Simulation summary

| Crystal | Symmetry | Theory | Result | experimental value |
|---|---|---|---|---|
| MgZnCdSnSe4 | I-4 | LDA | hole mass (harmonic mean over directions) 0.932 m_e | - |
| β-Si₃N₄ | #176 | MN12-SX | computed band gap 5.7 eV | Si3N4 (amorphous): band gap = 4.8 eV (photoelectron spectroscopy) |